Computed values

Within MACE-MPA-0 (machine-learned potential), FeCoPt4Ni2 in I4/mmm is found to have a ΔH_f of -0.15 eV/atom.

Within rVV10, a 2D sheet of HfZr2S3Se3 in No. 146 (1 layer thick) is found to have a ΔH_f of -1.41 eV/atom.

Within HSE06, Sc2SbBi in No. 194 is found to have a ΔH_f of -1.02 eV/atom.

MgAgO2 in No. 65 was studied in WC (remark: doubtful: it includes the strain energy of another functional's geometry), where its ΔH_f equals -1.38 eV/atom.

Within r2SCAN+SOC, LaPtRhGe2 in P4/nmm is found to have a ΔH_f of -1.03 eV/atom.

La3Y2Au3 in No. 71 was studied in HSE06 (remark: doubtful: it includes the strain energy of another functional's geometry), where its ΔH_f equals -0.61 eV/atom.

Sn2Si3Ge in No. 4 was studied in LDA (remark: doubtful: it includes the strain energy of another functional's geometry), where its ΔH_f equals 0.18 eV/atom.

Within BLYP, Li3PTe4 in Pmn21 is found to have a ΔH_f of -0.57 eV/atom.